Task: estimate the LAK on r²SCAN geometries result for a Zn atom (bonded to 4 O; to 5 O without the defect; 2.27 Å from the defect) at an O vacancy (charge 0; the missing O was bonded to 2 Ga and 2 Zn; nearest metals Zn at 1.5 Å, Ga at 1.5 Å, Zn at 2.3 Å, Ga at 2.3 Å and Ga at 3.5 Å) in amorphous 1:3:2 indium-gallium-zinc oxide (remark: such values missed their lab check; a learned potential made the glass; the sign means little, as η is near 1).
Answer: ⁶⁷Zn quadrupole coupling constant (C_Q) -17.2 MHz

Task: estimate the r2SCAN meta-GGA result for a Zn atom (bonded to 5 O at 1.91 to 2.28 Å) in amorphous gallium zinc oxide with an atomic Ga:Zn ratio of 1:1 (defect-free, quenched sample 6) (remark: such values missed their lab check; a learned potential made the glass; the sign means little, as η is near 1).
Answer: ⁶⁷Zn quadrupole coupling constant (C_Q) 13.2 MHz and quadrupolar asymmetry 0.92

Q: What does r2SCAN meta-GGA give for a Zn atom (bonded to 4 O; 3.16 Å from the defect) at an O vacancy with one H 2.4 Å away (charge -1; as H on metal; the missing O was bonded to 4 Zn; the metals nearest to the vacant site are Zn at 1.6 Å, Zn at 1.6 Å, Zn at 1.8 Å, Zn at 2.3 Å and Zn at 3.2 Å) in amorphous Ga-Zn oxide (Ga:Zn = 1:5) (remark: such values missed their lab check; a learned potential made the glass; the structure isn't a minimum in HSE06; it may ionize in a larger cell; metals trap two of the electrons, and in HSE06 such forms are almost never as stable as charge +1)?
A: The ⁶⁷Zn quadrupole coupling constant (C_Q) is 17.2 MHz and the quadrupolar asymmetry is 0.73.

Task: estimate the LAK on r²SCAN geometries result for a Zn atom (neighbours O at 2.11, 2.12, 2.15 and 2.25 Å; H at 1.64 Å; nearest metal Zn at 3.14 Å; 1.64 Å from the defect) at interstitial H (charge -1; as H on metal; nearest metals Zn at 1.6 Å, Zn at 2.4 Å, In at 2.7 Å, In at 3.3 Å and In at 3.4 Å) in amorphous indium zinc oxide with an atomic In:Zn ratio of 2:1 (remark: such values missed their lab check; a learned potential made the glass; usually not the lowest form at this charge).
Answer: ⁶⁷Zn quadrupole coupling constant (C_Q) -20.4 MHz and quadrupolar asymmetry 0.71

Task: estimate the HSE06 on r²SCAN geometries result for a Zn atom (bonded to 4 O; 3.07 Å from the defect) at an O vacancy holding one H (charge +1; as H on metal; the missing O was bonded to 1 Ga and 3 Zn; nearest metals Ga at 1.8 Å, Zn at 2.0 Å, Zn at 2.3 Å, Zn at 3.1 Å and Ga at 3.4 Å) in amorphous gallium zinc oxide with an atomic Ga:Zn ratio of 1:2 (remark: such values missed their lab check; a learned potential made the glass; includes a lasting rearrangement of the glass).
Answer: ⁶⁷Zn quadrupole coupling constant (C_Q) 11.9 MHz

Q: What does r2SCAN meta-GGA give for a Zn atom (bonded to 4 O; 3.87 Å from the defect) at an O vacancy with one H 2.4 Å away (charge -1; as H on metal; the missing O was bonded to 1 In and 3 Zn; the metals nearest to the vacant site are In at 1.7 Å, Zn at 1.8 Å, Zn at 2.0 Å, Zn at 2.3 Å and In at 3.3 Å) in amorphous indium zinc oxide with an atomic In:Zn ratio of 1:3 (remark: such values missed their lab check; a learned potential made the glass; it may ionize in a larger cell; metals trap two of the electrons, and in HSE06 such forms are almost never as stable as charge +1)?
A: The ⁶⁷Zn quadrupole coupling constant (C_Q) is 14.9 MHz and the quadrupolar asymmetry is 0.75.

Task: estimate the r2SCAN meta-GGA result for a Zn atom (bonded to 4 O; 2.64 Å from the defect) at an O vacancy (charge +2; the missing O was bonded to 2 In and 2 Zn; nearest metals In at 2.4 Å, In at 2.5 Å, Zn at 2.6 Å, Zn at 2.6 Å and Zn at 3.4 Å) in amorphous In-Zn oxide (In:Zn = 1:5) (remark: such values missed their lab check; a learned potential made the glass; the sign means little, as η is near 1).
Answer: ⁶⁷Zn quadrupole coupling constant (C_Q) 25.6 MHz and quadrupolar asymmetry 0.91

Task: estimate the LAK on r²SCAN geometries result for a Zn atom (neighbours O at 1.99, 2.00 and 2.01 Å; H at 1.61 Å; nearest metal Zn at 3.05 Å; 1.61 Å from the defect) at interstitial H (charge -1; as H on metal; nearest metals Zn at 1.6 Å, Zn at 1.8 Å, Zn at 2.5 Å, In at 2.9 Å and Zn at 3.3 Å) in amorphous indium zinc oxide with an atomic In:Zn ratio of 1:2 (remark: such values missed their lab check; a learned potential made the glass; usually not the lowest form at this charge; the sign means little, as η is near 1).
Answer: ⁶⁷Zn quadrupole coupling constant (C_Q) 10.3 MHz and quadrupolar asymmetry 0.94

Q: What does r2SCAN meta-GGA give for a Zn atom (bonded to 4 O at 1.91 to 2.10 Å) in amorphous In-Ga-Zn oxide (In:Ga:Zn = 4:1:1) (defect-free, quenched sample 6) (remark: such values missed their lab check; a learned potential made the glass; the sign means little, as η is near 1)?
A: The ⁶⁷Zn quadrupole coupling constant (C_Q) is 23.8 MHz and the quadrupolar asymmetry is 0.95.

Task: estimate the r2SCAN meta-GGA result for a Zn atom (with a share of the trapped electrons; neighbours O at 1.95, 2.03 and 2.05 Å; nearest metal Ga at 2.41 Å; 2.92 Å from the defect) at an O vacancy holding one H (charge -1; as H on metal; the missing O was bonded to 2 Ga and 2 Zn; nearest metals Zn at 1.3 Å, Ga at 1.9 Å, Ga at 2.4 Å, Zn at 2.5 Å and Zn at 2.9 Å) in amorphous 1:1:4 indium-gallium-zinc oxide (remark: such values missed their lab check; a learned potential made the glass; metals trap two of the electrons, and in HSE06 such forms are almost never as stable as charge +1).
Answer: ⁶⁷Zn quadrupole coupling constant (C_Q) 25.4 MHz and quadrupolar asymmetry 0.32

Task: estimate the r2SCAN meta-GGA result for a Zn atom (bonded to 4 O at 1.97 to 2.11 Å) in amorphous indium zinc oxide with an atomic In:Zn ratio of 5:1 (defect-free, quenched sample 5) (remark: such values missed their lab check; a learned potential made the glass).
Answer: ⁶⁷Zn quadrupole coupling constant (C_Q) 23.6 MHz and quadrupolar asymmetry 0.42

Task: estimate the HSE06 on r²SCAN geometries result for a Zn atom (bonded to 4 O; 3.79 Å from the defect) at an O vacancy with one H 2.2 Å away (charge -1; as H on metal; the missing O was bonded to 2 In and 1 Zn; the metals nearest to the vacant site are In at 1.6 Å, Zn at 1.7 Å, In at 2.4 Å, Ga at 3.3 Å and In at 3.5 Å) in amorphous 3:1:1 indium-gallium-zinc oxide (remark: such values missed their lab check; a learned potential made the glass; it may ionize in a larger cell; metals trap two of the electrons, and in HSE06 such forms are almost never as stable as charge +1).
Answer: ⁶⁷Zn quadrupole coupling constant (C_Q) 20.5 MHz

Q: What does r2SCAN meta-GGA give for a Zn atom (bonded to 5 O at 1.96 to 2.26 Å) in amorphous 5:1:6 indium-gallium-zinc oxide (defect-free, quenched sample 5) (remark: such values missed their lab check; a learned potential made the glass)?
A: The ⁶⁷Zn quadrupole coupling constant (C_Q) is -22.2 MHz and the quadrupolar asymmetry is 0.12.

Q: What does LAK on r²SCAN geometries give for a Zn atom (bonded to 3 O and 1 H; to 4 O without the defect; 1.79 Å from the defect) at an O vacancy holding one H (charge -1; as H on metal; the missing O was bonded to 1 In and 2 Zn; nearest metals Zn at 1.2 Å, In at 1.8 Å, Zn at 2.0 Å, Zn at 3.2 Å and Zn at 3.3 Å) in amorphous 2:1:3 indium-gallium-zinc oxide (remark: such values missed their lab check; a learned potential made the glass; it may ionize in a larger cell; metals trap two of the electrons, and in HSE06 such forms are almost never as stable as charge +1)?
A: The ⁶⁷Zn quadrupole coupling constant (C_Q) is -19.0 MHz.

Q: What does r2SCAN meta-GGA give for a Zn atom (bonded to 4 O; 3.94 Å from the defect) at an O vacancy (charge 0; the missing O was bonded to 1 Ga and 2 Zn; nearest metals Zn at 1.3 Å, Ga at 1.6 Å, Ga at 2.8 Å, Zn at 2.9 Å and Zn at 3.4 Å) in amorphous In-Ga-Zn oxide (In:Ga:Zn = 1:3:6) (remark: such values missed their lab check; a learned potential made the glass)?
A: The ⁶⁷Zn quadrupole coupling constant (C_Q) is -23.6 MHz and the quadrupolar asymmetry is 0.88.

Task: estimate the HSE06 on r²SCAN geometries result for a Zn atom (bonded to 4 O; 3.76 Å from the defect) at an O vacancy with one H 4.1 Å away (charge -1; as H on metal; the missing O was bonded to 2 Ga and 1 Zn; the metals nearest to the vacant site are Zn at 1.3 Å, Ga at 1.4 Å, Ga at 2.5 Å, Ga at 3.3 Å and Ga at 3.7 Å) in amorphous gallium zinc oxide with an atomic Ga:Zn ratio of 2:1 (remark: such values missed their lab check; a learned potential made the glass; metals trap two of the electrons; includes a lasting rearrangement of the glass).
Answer: ⁶⁷Zn quadrupole coupling constant (C_Q) -27.9 MHz

Task: estimate the r2SCAN meta-GGA result for a Zn atom (neighbours O at 1.89, 1.97 and 2.06 Å; H at 1.60 Å; nearest metal Zn at 2.80 Å; 1.6 Å from the defect) at interstitial H (charge -1; as H on metal; nearest metals Zn at 1.6 Å, In at 2.0 Å, Zn at 2.4 Å, Zn at 2.7 Å and Zn at 3.1 Å) in amorphous indium zinc oxide with an atomic In:Zn ratio of 1:1 (remark: such values missed their lab check; a learned potential made the glass; usually not the lowest form at this charge; includes a lasting rearrangement of the glass; the sign means little, as η is near 1).
Answer: ⁶⁷Zn quadrupole coupling constant (C_Q) -19.0 MHz and quadrupolar asymmetry 0.95

Q: What does HSE06 on r²SCAN geometries give for a Zn atom (bonded to 5 O; 3.36 Å from the defect) at interstitial H (charge +1; as a hydroxyl; nearest metals Ga at 2.4 Å, Zn at 2.5 Å, In at 2.6 Å, In at 2.8 Å and Zn at 3.4 Å) in amorphous 1:4:1 indium-gallium-zinc oxide (remark: such values missed their lab check; a learned potential made the glass)?
A: The ⁶⁷Zn quadrupole coupling constant (C_Q) is 26.2 MHz.

Task: estimate the HSE06 on r²SCAN geometries result for a Zn atom (neighbours O at 1.94, 1.98 and 2.08 Å; H at 1.66 Å; nearest metal Zn at 2.68 Å; 1.66 Å from the defect) at an O vacancy holding one H (charge +1; as H on metal; the missing O was bonded to 1 In and 2 Zn; nearest metals Zn at 1.9 Å, Zn at 1.9 Å, In at 2.8 Å, Ga at 3.2 Å and Ga at 3.4 Å) in amorphous 1:1:2 indium-gallium-zinc oxide (remark: such values missed their lab check; a learned potential made the glass).
Answer: ⁶⁷Zn quadrupole coupling constant (C_Q) 19.7 MHz and quadrupolar asymmetry 0.60

Q: What does LAK on r²SCAN geometries give for a Zn atom (bonded to 4 O; 3.45 Å from the defect) at an O vacancy with one H 2.1 Å away (charge -1; as H on metal; the missing O was bonded to 2 In, 1 Ga and 1 Zn; the metals nearest to the vacant site are In at 1.3 Å, In at 2.1 Å, Ga at 2.3 Å, Zn at 2.7 Å and Ga at 3.4 Å) in amorphous InGaZnO4 (cooled at 3 K/ps) (remark: such values missed their lab check; a learned potential made the glass; metals trap two of the electrons, and in HSE06 such forms are almost never as stable as charge +1)?
A: The ⁶⁷Zn quadrupole coupling constant (C_Q) is 26.4 MHz.

Q: What does LAK on r²SCAN geometries give for a Zn atom (bonded to 4 O; 3.26 Å from the defect) at an O vacancy (charge 0; the missing O was bonded to 3 Ga; nearest metals Ga at 1.5 Å, Ga at 1.5 Å, Ga at 2.0 Å, Ga at 3.2 Å and Zn at 3.3 Å) in amorphous Ga-Zn oxide (Ga:Zn = 5:1) (remark: such values missed their lab check; a learned potential made the glass)?
A: The ⁶⁷Zn quadrupole coupling constant (C_Q) is -16.6 MHz.

Task: estimate the HSE06 on r²SCAN geometries result for a Zn atom (bonded to 4 O at 1.90 to 2.07 Å) in amorphous 2:1:1 indium-gallium-zinc oxide (defect-free, quenched sample 8) (remark: such values missed their lab check; a learned potential made the glass).
Answer: ⁶⁷Zn quadrupole coupling constant (C_Q) 21.1 MHz

Q: What does HSE06 on r²SCAN geometries give for a Zn atom (bonded to 4 O at 1.91 to 2.10 Å) in amorphous 1:2:1 indium-gallium-zinc oxide (defect-free, quenched sample 6) (remark: such values missed their lab check; a learned potential made the glass)?
A: The ⁶⁷Zn quadrupole coupling constant (C_Q) is 24.1 MHz.